Calculated properties

monoclinic O6Sr2TaTm in P2_1/c; DFT (r2SCAN) (remark: 4f moments left out); net spin moment 0.00 μB/atom
tetragonal Mo3Si4 in I4/mmm; DFT (r2SCAN); net spin moment 0.00 μB/atom
cubic PbZrO3 in Pm-3m; r2SCANh; net spin moment 0.00 μB/atom
beta1-AlCu3; DFT (r2SCAN); net spin moment 0.00 μB/atom
monoclinic Cu8O24PdSr15 in C2; r2SCAN+U (remark: the magnetic order is undecided); net spin moment 0.04 μB/atom
monoclinic MoNiP3W in C2/m; DFT (r2SCAN); net spin moment 0.00 μB/atom
hexagonal BFe6Ge2 in P-62m; DFT (r2SCAN); net spin moment 1.52 μB/atom
CInSc2 MAX phase; DFT-PBEsol; net spin moment 0.00 μB/atom
Ag8Hg4NiGe3O16 in P1; DFT (r2SCAN); net spin moment 0.00 μB/atom
rhombohedral Cu4S16Sn7 in R-3m; r2SCAN+rVV10; net spin moment 0.00 μB/atom
SrLaGa3 in Cmcm; r2SCAN+rVV10; net spin moment 0.00 μB/atom
trigonal In2MgSe2Te2 in P-3m1; HSE06+D3; net spin moment 0.00 μB/atom
hexagonal Pd5Sr4Zn3 in P-6m2; revTPSS; net spin moment 0.00 μB/atom
tetragonal Au4Cu3 in I4/mmm; DFT (r2SCAN); net spin moment 0.00 μB/atom
monoclinic HgNb2O9Pb3 in Cm; DFT (r2SCAN); net spin moment 0.00 μB/atom
CaScPt2 in P4/mmm; DFT (r2SCAN); net spin moment 0.00 μB/atom